With Boltzmann equation in PET-MAD, on a structure that the potential relaxed and DFT didn't, we obtain for rhombohedral Ba$_{3}$W$_{2}$O$_{9}$ in R$\bar{3}$c (temperature: 300) a κ$_{C}$/(κ$_{P}$ + κ$_{C}$) at 300 K (phonon BTE, ML potential) of 19.41 %, a relative weight of the four-phonon channel in the scattering of phonons that carry heat, from MLIP-based Boltzmann transport at 300 K of 5.9 %, a thermal-conductivity-weighted median phonon mean free path at 300 K from the BTE with a machine-learning interatomic potential of 8.3 nm, a MLIP lattice thermal conductivity in the a direction at 300 K from the phonon BTE of 1.46 W/(m K), a κ$_{lat}$ along the b axis at 300 K from the phonon Boltzmann equation with a machine-learned potential of 1.46 W/(m K) and a c-axis κ$_{lat}$ at 300 K from Boltzmann transport with a machine-learned force field of 1.82 W/(m K).
In experiments on V2O5 (Pmmn), the thermal conductivity is 4.4 W/(m K) (298 K). Calculations on ζ-V2O5 in C2/m (temperature: 300) with Boltzmann equation in PET-MAD, on a structure that the potential relaxed and DFT didn't yield a κ$_{C}$/(κ$_{P}$ + κ$_{C}$) at 300 K (phonon BTE, ML potential) of 13.74 %, a relative weight of the four-phonon channel in the scattering of phonons that carry heat, from MLIP-based Boltzmann transport at 300 K of 13.0 %, a thermal-conductivity-weighted median phonon mean free path at 300 K from the BTE with a machine-learning interatomic potential of 14.1 nm, a MLIP lattice thermal conductivity in the a direction at 300 K from the phonon BTE of 2.07 W/(m K), a κ$_{lat}$ along the b axis at 300 K from the phonon Boltzmann equation with a machine-learned potential of 6.66 W/(m K) and a c-axis κ$_{lat}$ at 300 K from Boltzmann transport with a machine-learned force field of 2.82 W/(m K).
With Boltzmann equation in PET-MAD, on a structure that the potential relaxed and DFT didn't, we obtain for orthorhombic K$_{4}$Ag$_{2}$InAlAs$_{4}$ in I222 (temperature: 300) a κ$_{C}$/(κ$_{P}$ + κ$_{C}$) at 300 K (phonon BTE, ML potential) of 29.00 %, a relative weight of the four-phonon channel in the scattering of phonons that carry heat, from MLIP-based Boltzmann transport at 300 K of 18.0 %, a thermal-conductivity-weighted median phonon mean free path at 300 K from the BTE with a machine-learning interatomic potential of 10.3 nm, a MLIP lattice thermal conductivity in the a direction at 300 K from the phonon BTE of 0.53 W/(m K), a κ$_{lat}$ along the b axis at 300 K from the phonon Boltzmann equation with a machine-learned potential of 0.47 W/(m K) and a c-axis κ$_{lat}$ at 300 K from Boltzmann transport with a machine-learned force field of 0.56 W/(m K).
Calculations on Ca3MgC4O12 in P21 (temperature: 300) with Boltzmann equation in PET-MAD, on a structure that the potential relaxed and DFT didn't yield a κ$_{C}$/(κ$_{P}$ + κ$_{C}$) at 300 K (phonon BTE, ML potential) of 42.00 %, a relative weight of the four-phonon channel in the scattering of phonons that carry heat, from MLIP-based Boltzmann transport at 300 K of 25.0 %, a thermal-conductivity-weighted median phonon mean free path at 300 K from the BTE with a machine-learning interatomic potential of 4.4 nm, a MLIP lattice thermal conductivity in the a direction at 300 K from the phonon BTE of 1.40 W/(m K), a κ$_{lat}$ along the b axis at 300 K from the phonon Boltzmann equation with a machine-learned potential of 1.65 W/(m K) and a c-axis κ$_{lat}$ at 300 K from Boltzmann transport with a machine-learned force field of 2.20 W/(m K).
With Boltzmann equation in PET-MAD, on a structure that the potential relaxed and DFT didn't, we obtain for BaCu6O4 in P4122 (temperature: 300) a κ$_{C}$/(κ$_{P}$ + κ$_{C}$) at 300 K (phonon BTE, ML potential) of 43.41 %, a relative weight of the four-phonon channel in the scattering of phonons that carry heat, from MLIP-based Boltzmann transport at 300 K of 13.7 %, a thermal-conductivity-weighted median phonon mean free path at 300 K from the BTE with a machine-learning interatomic potential of 4.6 nm, a MLIP lattice thermal conductivity in the a direction at 300 K from the phonon BTE of 0.70 W/(m K), a κ$_{lat}$ along the b axis at 300 K from the phonon Boltzmann equation with a machine-learned potential of 0.70 W/(m K) and a c-axis κ$_{lat}$ at 300 K from Boltzmann transport with a machine-learned force field of 0.90 W/(m K).
With Boltzmann equation in PET-MAD, on a structure that the potential relaxed and DFT didn't, we obtain for rhombohedral TeSe$_{2}$ in R$\bar{3}$m (temperature: 300) a κ$_{C}$/(κ$_{P}$ + κ$_{C}$) at 300 K (phonon BTE, ML potential) of 7.93 %, a relative weight of the four-phonon channel in the scattering of phonons that carry heat, from MLIP-based Boltzmann transport at 300 K of 9.7 %, a thermal-conductivity-weighted median phonon mean free path at 300 K from the BTE with a machine-learning interatomic potential of 13.6 nm, a MLIP lattice thermal conductivity in the a direction at 300 K from the phonon BTE of 3.29 W/(m K), a κ$_{lat}$ along the b axis at 300 K from the phonon Boltzmann equation with a machine-learned potential of 3.29 W/(m K) and a c-axis κ$_{lat}$ at 300 K from Boltzmann transport with a machine-learned force field of 0.43 W/(m K).
Calculations on monoclinic Cs$_{2}$Cd$_{2}$Te$_{3}$ in C2/c (temperature: 300) with Boltzmann equation in PET-MAD, on a structure that the potential relaxed and DFT didn't yield a κ$_{C}$/(κ$_{P}$ + κ$_{C}$) at 300 K (phonon BTE, ML potential) of 34.00 %, a relative weight of the four-phonon channel in the scattering of phonons that carry heat, from MLIP-based Boltzmann transport at 300 K of 13.0 %, a thermal-conductivity-weighted median phonon mean free path at 300 K from the BTE with a machine-learning interatomic potential of 11.0 nm, a MLIP lattice thermal conductivity in the a direction at 300 K from the phonon BTE of 0.31 W/(m K), a κ$_{lat}$ along the b axis at 300 K from the phonon Boltzmann equation with a machine-learned potential of 0.44 W/(m K) and a c-axis κ$_{lat}$ at 300 K from Boltzmann transport with a machine-learned force field of 0.34 W/(m K).
Calculations on cubic Cu$_{3}$WO$_{6}$ in Ia$\bar{3}$ (temperature: 300) with Boltzmann equation in PET-MAD, on a structure that the potential relaxed and DFT didn't yield a κ$_{C}$/(κ$_{P}$ + κ$_{C}$) at 300 K (phonon BTE, ML potential) of 21.00 %, a relative weight of the four-phonon channel in the scattering of phonons that carry heat, from MLIP-based Boltzmann transport at 300 K of 7.0 %, a thermal-conductivity-weighted median phonon mean free path at 300 K from the BTE with a machine-learning interatomic potential of 47.2 nm, a MLIP lattice thermal conductivity in the a direction at 300 K from the phonon BTE of 3.44 W/(m K), a κ$_{lat}$ along the b axis at 300 K from the phonon Boltzmann equation with a machine-learned potential of 3.44 W/(m K) and a c-axis κ$_{lat}$ at 300 K from Boltzmann transport with a machine-learned force field of 3.44 W/(m K).
Calculations on tetragonal MgBeSe$_{2}$ in I$\bar{4}$2d (temperature: 300) with Boltzmann equation in PET-MAD, on a structure that the potential relaxed and DFT didn't yield a κ$_{C}$/(κ$_{P}$ + κ$_{C}$) at 300 K (phonon BTE, ML potential) of 0.79 %, a relative weight of the four-phonon channel in the scattering of phonons that carry heat, from MLIP-based Boltzmann transport at 300 K of 7.5 %, a thermal-conductivity-weighted median phonon mean free path at 300 K from the BTE with a machine-learning interatomic potential of 119.6 nm, a MLIP lattice thermal conductivity in the a direction at 300 K from the phonon BTE of 21.19 W/(m K), a κ$_{lat}$ along the b axis at 300 K from the phonon Boltzmann equation with a machine-learned potential of 21.19 W/(m K) and a c-axis κ$_{lat}$ at 300 K from Boltzmann transport with a machine-learned force field of 18.47 W/(m K).
Calculations on cubic Ag$_{3}$Sn$_{2}$Ge$_{3}$P$_{6}$ in I$\bar{4}$3m (temperature: 300) with Boltzmann equation in PET-MAD, on a structure that the potential relaxed and DFT didn't yield a κ$_{C}$/(κ$_{P}$ + κ$_{C}$) at 300 K (phonon BTE, ML potential) of 39.32 %, a relative weight of the four-phonon channel in the scattering of phonons that carry heat, from MLIP-based Boltzmann transport at 300 K of 15.7 %, a thermal-conductivity-weighted median phonon mean free path at 300 K from the BTE with a machine-learning interatomic potential of 7.6 nm, a MLIP lattice thermal conductivity in the a direction at 300 K from the phonon BTE of 0.58 W/(m K), a κ$_{lat}$ along the b axis at 300 K from the phonon Boltzmann equation with a machine-learned potential of 0.58 W/(m K) and a c-axis κ$_{lat}$ at 300 K from Boltzmann transport with a machine-learned force field of 0.58 W/(m K).
Calculations on monoclinic strontium orthotellurate in P2$_{1}$/c (temperature: 300) with Boltzmann equation in PET-MAD, on a structure that the potential relaxed and DFT didn't yield a κ$_{C}$/(κ$_{P}$ + κ$_{C}$) at 300 K (phonon BTE, ML potential) of 32.26 %, a relative weight of the four-phonon channel in the scattering of phonons that carry heat, from MLIP-based Boltzmann transport at 300 K of 7.0 %, a thermal-conductivity-weighted median phonon mean free path at 300 K from the BTE with a machine-learning interatomic potential of 11.1 nm, a MLIP lattice thermal conductivity in the a direction at 300 K from the phonon BTE of 1.09 W/(m K), a κ$_{lat}$ along the b axis at 300 K from the phonon Boltzmann equation with a machine-learned potential of 1.61 W/(m K) and a c-axis κ$_{lat}$ at 300 K from Boltzmann transport with a machine-learned force field of 1.15 W/(m K).
Calculations on rhombohedral LiCa$_{3}$AlO$_{2}$N$_{2}$ in R3m (temperature: 300, grain: 20) with Boltzmann equation in PET-MAD, on a structure that the potential relaxed and DFT didn't yield a κ$_{C}$/(κ$_{P}$ + κ$_{C}$) at 300 K (phonon BTE, ML potential) of 2.85 %, a relative weight of the four-phonon channel in the scattering of phonons that carry heat, from MLIP-based Boltzmann transport at 300 K of 5.8 %, a thermal-conductivity-weighted median phonon mean free path at 300 K from the BTE with a machine-learning interatomic potential of 21.9 nm, a MLIP lattice thermal conductivity in the a direction at 300 K from the phonon BTE of 13.01 W/(m K), a κ$_{lat}$ along the b axis at 300 K from the phonon Boltzmann equation with a machine-learned potential of 13.01 W/(m K) and a c-axis κ$_{lat}$ at 300 K from Boltzmann transport with a machine-learned force field of 9.62 W/(m K).
Calculations on hexagonal KNbO$_{2}$ in P$\bar{6}$m2 (temperature: 300) with Boltzmann equation in PET-MAD, on a structure that the potential relaxed and DFT didn't yield a κ$_{C}$/(κ$_{P}$ + κ$_{C}$) at 300 K (phonon BTE, ML potential) of 0.28 %, a relative weight of the four-phonon channel in the scattering of phonons that carry heat, from MLIP-based Boltzmann transport at 300 K of 10.8 %, a thermal-conductivity-weighted median phonon mean free path at 300 K from the BTE with a machine-learning interatomic potential of 37.8 nm, a MLIP lattice thermal conductivity in the a direction at 300 K from the phonon BTE of 39.99 W/(m K), a κ$_{lat}$ along the b axis at 300 K from the phonon Boltzmann equation with a machine-learned potential of 39.99 W/(m K) and a c-axis κ$_{lat}$ at 300 K from Boltzmann transport with a machine-learned force field of 12.43 W/(m K).
Calculations on cubic Cs$_{4}$SnTe$_{4}$ in P$\bar{4}$3n (temperature: 300) with Boltzmann equation in PET-MAD, on a structure that the potential relaxed and DFT didn't yield a κ$_{C}$/(κ$_{P}$ + κ$_{C}$) at 300 K (phonon BTE, ML potential) of 40.00 %, a relative weight of the four-phonon channel in the scattering of phonons that carry heat, from MLIP-based Boltzmann transport at 300 K of 6.0 %, a thermal-conductivity-weighted median phonon mean free path at 300 K from the BTE with a machine-learning interatomic potential of 22.4 nm, a MLIP lattice thermal conductivity in the a direction at 300 K from the phonon BTE of 0.34 W/(m K), a κ$_{lat}$ along the b axis at 300 K from the phonon Boltzmann equation with a machine-learned potential of 0.34 W/(m K) and a c-axis κ$_{lat}$ at 300 K from Boltzmann transport with a machine-learned force field of 0.34 W/(m K).
With Boltzmann equation in PET-MAD, on a structure that the potential relaxed and DFT didn't, we obtain for orthorhombic ordered Sn$_{0.25}$Ge$_{0.75}$O$_{2}$ in Cmmm (temperature: 300) a κ$_{C}$/(κ$_{P}$ + κ$_{C}$) at 300 K (phonon BTE, ML potential) of 1.56 %, a relative weight of the four-phonon channel in the scattering of phonons that carry heat, from MLIP-based Boltzmann transport at 300 K of 2.8 %, a thermal-conductivity-weighted median phonon mean free path at 300 K from the BTE with a machine-learning interatomic potential of 55.3 nm, a MLIP lattice thermal conductivity in the a direction at 300 K from the phonon BTE of 22.40 W/(m K), a κ$_{lat}$ along the b axis at 300 K from the phonon Boltzmann equation with a machine-learned potential of 25.65 W/(m K) and a c-axis κ$_{lat}$ at 300 K from Boltzmann transport with a machine-learned force field of 35.65 W/(m K).
With Boltzmann equation in PET-MAD, on a structure that the potential relaxed and DFT didn't, we obtain for KCuTe4 in P212121 (temperature: 300) a κ$_{C}$/(κ$_{P}$ + κ$_{C}$) at 300 K (phonon BTE, ML potential) of 30.12 %, a relative weight of the four-phonon channel in the scattering of phonons that carry heat, from MLIP-based Boltzmann transport at 300 K of 12.3 %, a thermal-conductivity-weighted median phonon mean free path at 300 K from the BTE with a machine-learning interatomic potential of 7.1 nm, a MLIP lattice thermal conductivity in the a direction at 300 K from the phonon BTE of 0.60 W/(m K), a κ$_{lat}$ along the b axis at 300 K from the phonon Boltzmann equation with a machine-learned potential of 0.26 W/(m K) and a c-axis κ$_{lat}$ at 300 K from Boltzmann transport with a machine-learned force field of 0.22 W/(m K).